{"formula": "Yb4AgPt3Sb4", "sg": "P-43m", "xc": "LAK", "remark": "doubtful: it includes the strain energy of another functional's geometry", "E_mix (ref. YbPtSb and YbAgSb, both F-43m) [meV atom⁻¹]": 8.569}
{"formula": "Yb4Ag3PtSb4", "sg": "P-43m, #215", "xc": "optB86b-vdW", "remark": "doubtful: it includes the strain energy of another functional's geometry", "E_mix (ref. YbPtSb and YbAgSb, both F-43m) [meV atom⁻¹]": 2.714}